Simulation summary

Cu2CdGeTe4 (space group I-42m), Mn substituting for Cu, 1 in 8; r2SCAN+rVV10 (remark: doubtful: it includes the strain energy of another functional's geometry); substitution energy: -0.20 eV
tetragonal AgBO2 (space group I-42d), point defect S_O, on 1 of 16 sublattice sites; N12 (remark: doubtful: it includes the strain energy of another functional's geometry); substitution energy: 2.12 eV
rhombohedral NaAg2BiBr6 (space group R3), point defect Pt_Na, on 1 of 4 sublattice sites; DFT-PBEsol; substitution energy: 4.57 eV
CuPN2 (space group I-42d), Ge substituting for N, 1 in 16; DFT-r2SCAN (remark: doubtful); substitution energy: 4.52 eV
HPbSeBr (space group C2/m), Te substituting for Br, 1 in 6; GAM (remark: doubtful: it includes the strain energy of another functional's geometry); substitution energy: 2.25 eV
trigonal LuCuIn (space group P31m), point defect Ca_Lu, on 1 of 9 sublattice sites; MACE-MPA-0 (machine-learned potential); substitution energy: 0.42 eV
tetragonal Au2AgSn (space group P4/mmm), point defect Cd_Ag, on 1 of 8 sublattice sites; TM (remark: doubtful: it includes the strain energy of another functional's geometry); substitution energy: -0.11 eV
tetragonal Fe3B2 (space group P4/mbm), point defect Co_Fe (4-fold site), on 1 of 24 sublattice sites; DFT-PBEsol; substitution energy: 0.01 eV
trigonal Mg3Nb6O11 (space group P-3m1), point defect Lu_Mg (6-fold site), on 1 of 6 sublattice sites; N12 (remark: doubtful: it includes the strain energy of another functional's geometry); substitution energy: -0.39 eV
BaLa2Te4 (space group Cmcm), Bi substituting for Te (next to 2 Ba and 2 La), 1 in 16; MS0 (remark: doubtful: it includes the strain energy of another functional's geometry); substitution energy: 2.68 eV
tetragonal MnAl (space group P4/mmm), point defect Hg_Al, on 1 of 16 sublattice sites; SevenNet-l3i5 (machine-learned potential); substitution energy: 1.59 eV
monoclinic AgAlSe2O8 (space group C2/m), point defect Ta_Se, on 1 of 8 sublattice sites; r2SCAN+D3(BJ); substitution energy: -6.29 eV